According to PBE+D3(BJ), a 2D sheet of BiSbTe$_{3}$ (biaxially strained in plane by +3%) has an ionization energy of 5.26 eV.
According to GGA-PBE, Cd₂SeSO₈ in Pm has a volume of 13.8 Å³/atom.
At the SevenNet-l3i5 (machine-learned potential) level, VMoSe$_{4}$ in P-6m2, hexagonal (remark: doubtful: it includes the strain energy of another functional's geometry) shows an energy of formation of -0.70 eV/atom.
At the GGA-PBE level, Li5VP2O9 in I4/mcm shows a net moment of 0.12 μB/atom.